Computed values

the study of adsorption in BEEF-vdW (on RPBE's structures) run on AuCu3-type LaPd3(1 1 1) surface, slab: large finished: BEEF-vdW error estimate for E_ads(H) = 0.11 eV, BEEF-vdW error estimate for E_ads(S) = 0.27 eV, BEEF-vdW ensemble standard deviation of E_ads(H) − E_ads(S) = 0.20 eV
the study of adsorption in BEEF-vdW (on RPBE's structures) run on cubic Bi1 H1 Rh3(1 1 1) surface (space group No. 221) finished: BEEF-vdW error estimate for E_ads(H) = 0.09 eV, BEEF-vdW ensemble standard deviation of the OOH adsorption energy = 0.42 eV, BEEF-vdW ensemble spread of the difference between the H* and OOH* binding energies = 0.37 eV
the study of adsorption in BEEF-vdW (on RPBE's structures) run on rhombohedral Al2 Co1 Fe4(11-20) surface (space group No. 166), slab: large finished: BEEF-vdW error estimate for E_ads(H) = 0.06 eV, BEEF-vdW error estimate for E_ads(N) = 0.35 eV, BEEF-vdW ensemble standard deviation of E_ads(H) − E_ads(N) = 0.31 eV
the study of adsorption in BEEF-vdW (on RPBE's structures) run on rhombohedral Ir2 Ni1 Sc4(0001) surface (space group No. 166) finished: BEEF-vdW error estimate for E_ads(H) = 0.10 eV, BEEF-vdW ensemble standard deviation of the CH3 adsorption energy = 0.17 eV, BEEF-vdW ensemble spread of the difference between the H* and CH3* binding energies = 0.19 eV
the study of adsorption in BEEF-vdW (on RPBE's structures) run on orthorhombic Cu1 Si1(0 0 1) surface (space group No. 71) finished: BEEF-vdW error estimate for E_ads(H) = 0.35 eV, BEEF-vdW error estimate for E_ads(S) = 0.09 eV, BEEF-vdW ensemble standard deviation of E_ads(H) − E_ads(S) = 0.35 eV
the study of adsorption in BEEF-vdW (on RPBE's structures) run on Pd3CuAl (space group Cmcm), (010) surface finished: BEEF-vdW error estimate for E_ads(H) = 0.13 eV, BEEF-vdW error estimate for E_ads(S) = 0.24 eV, BEEF-vdW ensemble standard deviation of E_ads(H) − E_ads(S) = 0.16 eV
the study of adsorption in BEEF-vdW (on RPBE's structures) run on tetragonal Al1 W2(0 0 1) surface (space group No. 139), slab: large finished: BEEF-vdW error estimate for E_ads(H) = 0.12 eV
the study of adsorption in BEEF-vdW (on RPBE's structures) run on cubic Be4 Nb1 Ti1(1 1 1) surface (space group No. 216) finished: BEEF-vdW error estimate for E_ads(H) = 0.21 eV, BEEF-vdW ensemble standard deviation of the OH adsorption energy = 0.39 eV, BEEF-vdW ensemble spread of the difference between the H* and OH* binding energies = 0.25 eV
the study of adsorption in BEEF-vdW (on RPBE's structures) run on orthorhombic Al7 Er1 Fe5(0 0 1) surface (space group No. 44) finished: BEEF-vdW error estimate for E_ads(H) = 0.08 eV, BEEF-vdW error estimate for E_ads(S) = 0.21 eV, BEEF-vdW ensemble standard deviation of E_ads(H) − E_ads(S) = 0.23 eV
the study of adsorption in BEEF-vdW (on RPBE's structures) run on tetragonal Co2 Pb1 Zr2(1 1 0) surface (space group No. 127), slab: large finished: BEEF-vdW error estimate for E_ads(H) = 0.08 eV
the study of adsorption in BEEF-vdW (on RPBE's structures) run on monoclinic Li7 Pd5(1 0 -1) surface (space group No. 12) finished: BEEF-vdW error estimate for E_ads(H) = 0.10 eV, BEEF-vdW error estimate for E_ads(S) = 0.17 eV, BEEF-vdW ensemble standard deviation of E_ads(H) − E_ads(S) = 0.12 eV
the study of adsorption in BEEF-vdW (on RPBE's structures) run on TaReSi (space group Ima2), (231) surface finished: BEEF-vdW error estimate for E_ads(H) = 0.06 eV